DFT results

Within HSEsol, monoclinic IrSiTe (space group P2_1/c, #14) is found to have a heat of formation of -0.69 eV per atom.